DFT results

With EAM (force field), we obtain for CoW2Ta2 (space group No. 139) (remark: not the ground state) a bulk elastic modulus of 202 GPa.

Calculations on MgGaAl (space group I4mm) with HSE12s yield a bulk elastic modulus of 57 GPa.

With N12, we obtain for Nb3AlC (space group Pm-3m) a bulk elastic modulus of 178 GPa.

With SevenNet-l3i5+D3(BJ) (machine-learned potential), we obtain for ScLu3C2Cl4 (space group No. 6) a bulk elastic modulus of 39 GPa.